First-principles data

- orthorhombic VW₂Mo₃ in Cmmm: r2SCAN elastic stiffness constant C11 436 GPa, elastic stiffness constant C12 166 GPa, elastic stiffness constant C13 222 GPa, elastic stiffness constant C22 496 GPa, elastic stiffness constant C23 168 GPa, elastic stiffness constant C33 442 GPa
- MgCrPd6 in P4/mmm: r2SCAN elastic stiffness constant C11 194 GPa, elastic stiffness constant C12 136 GPa, elastic stiffness constant C13 134 GPa, elastic stiffness constant C33 194 GPa, elastic stiffness constant C44 79.3 GPa, elastic stiffness constant C66 80.4 GPa
- triclinic (NH₄)₄(HTeOF₃)(HTeSO₅F₃)(SO₄) in P1: r2SCAN+rVV10 elastic stiffness constant C11 40.9 GPa, elastic stiffness constant C12 20.0 GPa, elastic stiffness constant C13 16.2 GPa, elastic stiffness constant C22 54.5 GPa, elastic stiffness constant C23 21.4 GPa, elastic stiffness constant C33 34.8 GPa
- rhombohedral Pd₃InSb₈ in R3̄: r2SCAN+rVV10 elastic stiffness constant C15 -6.4 GPa
- monoclinic HfCoZn₃ in P2₁/m: r2SCAN elastic stiffness constant C44 13.7 GPa, elastic stiffness constant C55 51.2 GPa, elastic stiffness constant C66 46.1 GPa, elastic stiffness constant C15 -0.7 GPa, elastic stiffness constant C25 2.9 GPa, elastic stiffness constant C35 -11.5 GPa
- full-Heusler LiPd₂Ge: r2SCAN elastic stiffness constant C11 148 GPa, elastic stiffness constant C12 129 GPa, elastic stiffness constant C44 71.6 GPa
- Cr2FeB2 in P4/mbm: r2SCAN elastic stiffness constant C11 521 GPa, elastic stiffness constant C12 161 GPa, elastic stiffness constant C13 172 GPa, elastic stiffness constant C33 487 GPa, elastic stiffness constant C44 260 GPa, elastic stiffness constant C66 212 GPa
- Sr(OH)Cl in P63mc: r2SCAN elastic stiffness constant C11 71.5 GPa, elastic stiffness constant C12 32.9 GPa, elastic stiffness constant C13 23.1 GPa, elastic stiffness constant C33 61.3 GPa, elastic stiffness constant C44 14.1 GPa
- tetragonal HfTiFe₂Co₂Al₂ in P4̄m2: r2SCAN elastic stiffness constant C11 386 GPa, elastic stiffness constant C12 103 GPa, elastic stiffness constant C13 107 GPa, elastic stiffness constant C33 386 GPa, elastic stiffness constant C44 141 GPa, elastic stiffness constant C66 141 GPa
- triclinic Cu₃ZnF₈ in P1: r2SCAN elastic stiffness constant C45 -3.6 GPa, elastic stiffness constant C46 -2.9 GPa, elastic stiffness constant C56 1.4 GPa
- tetragonal Sr₅Ag₄Zn in P4/mmm: r2SCAN elastic stiffness constant C11 50.5 GPa, elastic stiffness constant C12 21.7 GPa, elastic stiffness constant C13 20.8 GPa, elastic stiffness constant C33 51.0 GPa, elastic stiffness constant C44 15.7 GPa, elastic stiffness constant C66 16.5 GPa
- C7H10N2O2 in P-1: r2SCAN+rVV10 elastic stiffness constant C11 42.0 GPa, elastic stiffness constant C12 4.7 GPa, elastic stiffness constant C13 6.0 GPa, elastic stiffness constant C22 19.9 GPa, elastic stiffness constant C23 15.4 GPa, elastic stiffness constant C33 25.7 GPa
- hexagonal Ti₆AlP₂ in P6̄2m: r2SCAN elastic stiffness constant C11 263 GPa, elastic stiffness constant C12 101 GPa, elastic stiffness constant C13 98.5 GPa, elastic stiffness constant C33 192 GPa, elastic stiffness constant C44 94.9 GPa
- triclinic C₁₄H₂₀N₆NiS₄ in P1̄: r2SCAN+rVV10 elastic stiffness constant C11 18.9 GPa, elastic stiffness constant C12 6.4 GPa, elastic stiffness constant C13 3.9 GPa, elastic stiffness constant C22 25.0 GPa, elastic stiffness constant C23 12.6 GPa, elastic stiffness constant C33 35.3 GPa
- rhombohedral Sr₆PdPt in R3̄: r2SCAN elastic stiffness constant C11 31.4 GPa, elastic stiffness constant C12 10.5 GPa, elastic stiffness constant C13 12.7 GPa, elastic stiffness constant C33 41.4 GPa, elastic stiffness constant C44 11.4 GPa, elastic stiffness constant C14 -2.6 GPa
- ScP5 in P21/m: r2SCAN elastic stiffness constant C44 45.4 GPa, elastic stiffness constant C55 50.3 GPa, elastic stiffness constant C66 44.7 GPa, elastic stiffness constant C15 -8.3 GPa, elastic stiffness constant C25 5.4 GPa, elastic stiffness constant C35 -12.9 GPa
- Ba6PtAs2 in C2/m: r2SCAN+rVV10 elastic stiffness constant C11 17.9 GPa, elastic stiffness constant C12 8.8 GPa, elastic stiffness constant C13 13.3 GPa, elastic stiffness constant C22 32.1 GPa, elastic stiffness constant C23 7.7 GPa, elastic stiffness constant C33 19.7 GPa
- triclinic AuRu(PO₄)₂ in P1̄: r2SCAN elastic stiffness constant C11 133 GPa, elastic stiffness constant C12 59.6 GPa, elastic stiffness constant C13 49.2 GPa, elastic stiffness constant C22 166 GPa, elastic stiffness constant C23 59.9 GPa, elastic stiffness constant C33 101 GPa
- orthorhombic Sm₃InS₆ in Pnnm: r2SCAN elastic stiffness constant C44 42.5 GPa, elastic stiffness constant C55 40.6 GPa, elastic stiffness constant C66 37.5 GPa
- monoclinic La₃MgPt in C2/m: r2SCAN elastic stiffness constant C11 41.2 GPa, elastic stiffness constant C12 20.9 GPa, elastic stiffness constant C13 28.7 GPa, elastic stiffness constant C22 72.4 GPa, elastic stiffness constant C23 32.1 GPa, elastic stiffness constant C33 58.9 GPa
- monoclinic KScF₄ in C2/m: r2SCAN elastic stiffness constant C44 16.9 GPa, elastic stiffness constant C55 17.8 GPa, elastic stiffness constant C66 13.9 GPa, elastic stiffness constant C15 -1.8 GPa, elastic stiffness constant C25 0.3 GPa, elastic stiffness constant C35 -6.6 GPa
- CoRhTeO6 in P-31c: r2SCAN+U elastic stiffness constant C11 313 GPa, elastic stiffness constant C12 153 GPa, elastic stiffness constant C13 86.7 GPa, elastic stiffness constant C33 164 GPa, elastic stiffness constant C44 63.2 GPa, elastic stiffness constant C15 -12.7 GPa
- monoclinic C₁₆H₁₄CdN₂O₆ in C2/c: r2SCAN+rVV10 elastic stiffness constant C46 1.3 GPa
- hexagonal Sc₂ZrGa₆ in P6/mmm: r2SCAN elastic stiffness constant C11 192 GPa, elastic stiffness constant C12 58.0 GPa, elastic stiffness constant C13 78.7 GPa, elastic stiffness constant C33 102 GPa, elastic stiffness constant C44 81.9 GPa